r²SCAN run on YbPdAl (Pnma) finished: Re(ε) at 633 nm = -4.3, imaginary dielectric function ε2(633 nm) = 19
r²SCAN run on Ti3ZnN (Pm-3m) finished: Re(ε) at 633 nm = 2.2, imaginary dielectric function ε2(633 nm) = 25
r2SCAN+rVV10 run on PtBi3 (Im-3) finished: Re(ε) at 633 nm = -8.6, imaginary dielectric function ε2(633 nm) = 23
r²SCAN run on Y3Rh2Sn (P4/mmm) finished: Re(ε) at 633 nm = 0.94, imaginary dielectric function ε2(633 nm) = 15
r²SCAN run on ScZrN (P3m1) finished: Re(ε) at 633 nm = 2.0, imaginary dielectric function ε2(633 nm) = 14
r²SCAN run on ScRh4B4 (P42/nmc) finished: Re(ε) at 633 nm = 4.1, imaginary dielectric function ε2(633 nm) = 21
r²SCAN run on TiMn2Al5 (I4/mmm) finished: Re(ε) at 633 nm = 3.2, imaginary dielectric function ε2(633 nm) = 26
r²SCAN run on La4Mg3Al (R-3m) finished: Re(ε) at 633 nm = -5.1, imaginary dielectric function ε2(633 nm) = 22
r²SCAN run on AuGeSiP3 (Cm) finished: Re(ε) at 633 nm = 20, imaginary dielectric function ε2(633 nm) = 10
r2SCAN+rVV10 run on BiCuSe3 (C2/m) finished: Re(ε) at 633 nm = 8.4, imaginary dielectric function ε2(633 nm) = 12
r²SCAN run on Zr8Cu3Ag (P4/mmm) finished: Re(ε) at 633 nm = -0.47, imaginary dielectric function ε2(633 nm) = 22
r²SCAN run on Zr2TiC3 (P-3m1) finished: Re(ε) at 633 nm = 4.9, imaginary dielectric function ε2(633 nm) = 16
r²SCAN run on LaNiPtSn2 (P4/nmm) finished: Re(ε) at 633 nm = -4.3, imaginary dielectric function ε2(633 nm) = 15
r²SCAN run on Y7Ir2S2 (Imm2) finished: Re(ε) at 633 nm = 1.5, imaginary dielectric function ε2(633 nm) = 12
r²SCAN run on CaTiPt (P4/nmm) finished: Re(ε) at 633 nm = -0.79, imaginary dielectric function ε2(633 nm) = 16
r²SCAN run on Ga3Ge (I4/mmm) finished: Re(ε) at 633 nm = -51, imaginary dielectric function ε2(633 nm) = 37
r²SCAN run on Ni9Cu2Zn (P4/mmm) finished: Re(ε) at 633 nm = -11, imaginary dielectric function ε2(633 nm) = 17
r²SCAN run on Ca2Sc4Bi3O2 (I4/mmm) finished: Re(ε) at 633 nm = 7.6, imaginary dielectric function ε2(633 nm) = 4.6
r²SCAN run on Ir3CuGa4 (I4/mmm) finished: Re(ε) at 633 nm = -5.8, imaginary dielectric function ε2(633 nm) = 23
r²SCAN run on La4Ge2N (Cmce) finished: Re(ε) at 633 nm = 7.8, imaginary dielectric function ε2(633 nm) = 12
r²SCAN run on Sc2Ir6C (Fm-3m) finished: Re(ε) at 633 nm = 16, imaginary dielectric function ε2(633 nm) = 21
r²SCAN run on Ca3PdAl3Si2 (P-62m) finished: Re(ε) at 633 nm = 9.8, imaginary dielectric function ε2(633 nm) = 22
r2SCAN+rVV10 run on ordered BaCuSb0.5P0.5 (P-6m2) finished: Re(ε) at 633 nm = 9.7, imaginary dielectric function ε2(633 nm) = 10
r²SCAN run on Y2RuGa4Ge2 (I4/mmm) finished: Re(ε) at 633 nm = 5.4, imaginary dielectric function ε2(633 nm) = 18
r²SCAN run on ordered BaGa0.5Al3.5 (P-4m2) finished: Re(ε) at 633 nm = 4.0, imaginary dielectric function ε2(633 nm) = 33
r²SCAN run on Ti4SnSbN2 (P-6m2) finished: Re(ε) at 633 nm = -1.7, imaginary dielectric function ε2(633 nm) = 18
r²SCAN run on Sr2Pt4ZnGa3 (P-4m2) finished: Re(ε) at 633 nm = -9.0, imaginary dielectric function ε2(633 nm) = 13
r²SCAN run on YRu4B4 (I41/acd) finished: Re(ε) at 633 nm = 5.9, imaginary dielectric function ε2(633 nm) = 29
r²SCAN run on La3Ru2 (R-3c) finished: Re(ε) at 633 nm = 5.0, imaginary dielectric function ε2(633 nm) = 23
r²SCAN run on Hf3TiC2As2 (P3m1) finished: Re(ε) at 633 nm = 7.2, imaginary dielectric function ε2(633 nm) = 14
r²SCAN run on Ti4RhIr3 (I4/mmm) finished: Re(ε) at 633 nm = 14, imaginary dielectric function ε2(633 nm) = 26
r²SCAN run on Ni4AuAl5 (P4/mmm) finished: Re(ε) at 633 nm = -0.09, imaginary dielectric function ε2(633 nm) = 17